Calculated properties

With PET-OMat-S (machine-learned potential), we obtain for monoclinic Ag2Au3Bi3In2 [C2/m] a ΔEf of 0.01 eV/atom. With DFT (PBE), we obtain for trigonal Cd3MgO6Zn2 [P3m1] a unit-cell edge length a of 3.445 Å, a c-axis length of 34.12 Å, a mass density of 5.571 g/cm³, a nearest-neighbor distance averaged over all atoms of 2.062 Å, a shortest Cd–neighbor distance in the first coordination shell of 2.185 Å and a largest Cd–ligand distance in the first coordination shell of 2.240 Å. Calculations on Ti3P-type SiTa3 with MACE-MPA-0 (machine-learned potential) yield a V/N of 16.9 A^3/atom. Calculations on hexagonal CNb2Sb [P6_3/mmc] (on the lattice of Nb2CAs) with DFT (LDA) yield a theoretical energy band gap of 0.00 eV.